Zn3In2Te6 [P3m1], Hg at the In position (4-fold site), 1 out of 6; PET-OMat-S (machine-learned potential) (remark: doubtful: it includes the strain energy of another functional's geometry); substitutional energy: 0.39 eV
PbSiC2 [P3m1], Ga at the Si position (site 2 of 3), 1 out of 9; revPBE (remark: doubtful: it includes the strain energy of another functional's geometry); substitutional energy: 0.84 eV
GaAl3N4 [P3m1], Ge substituting for Ga, 1 in 4; DFT-r2SCAN; substitutional energy: 3.19 eV
Ag3In2Sn [P4/mmm], Hg substituting for In, 1 in 8; PET-MAD-S 1.6 (machine-learned potential); substitutional energy: 0.16 eV
AgNO2 [Imm2], C at the N position, 1 out of 8; PET-OMat-S+D3(BJ) (machine-learned potential) (remark: doubtful: it relaxed to a cell whose proportions differ from the given one's by over 8%); substitutional energy: -1.10 eV
MgCdSn2O6 [R3], Al at the Cd position, 1 out of 4; DFT-PBEsol; substitutional energy: -2.57 eV
TaWSe4 [P-6m2], P substituting for Se (next to 3 W), 1 in 16; PET-OMat-S (machine-learned potential) (remark: doubtful: it includes the strain energy of another functional's geometry); substitutional energy: 0.97 eV
W3MoSe7Te [Cm], Sb at the W position (site 1 of 3), 1 out of 6; rVV10; substitutional energy: 3.62 eV